{"formula": "hexagonal Ni₂SSe", "sg": "P6̄m2", "case": "pressure: 4.5 GPa", "xc": "DFT-PBE", "volume [A^3/atom]": 14.1}
{"formula": "CuBiS2", "sg": "I-42d", "case": "on the lattice of CuInS2", "xc": "r²SCAN0", "calculated Eg [eV]": 1.35, "lab value": "unstrained CuBiS2 (Pnma): band gap = 1.65 eV"}
{"formula": "hexagonal Nb₂WMoS₈", "sg": "P6̄m2", "case": "uniaxial strain ε = +0.5% along [112̄0]", "xc": "rev-vdW-DF2", "cell parameter a [Å]": 3.244, "lattice constant c [Å]": 24.41, "crystal density [g/cm³]": 5.370, "average nearest-neighbor distance ⟨dNN⟩ [Å]": 2.442, "shortest Mo nearest-neighbour distance [Å]": 2.424, "longest Mo–neighbour distance in the first coordination sphere [Å]": 2.429}
{"formula": "orthorhombic PbCaTi₂O₆", "sg": "Pmm2", "xc": "DFT-PBEsol", "remark": "doubtful", "lattice constant c [Å]": 4.425}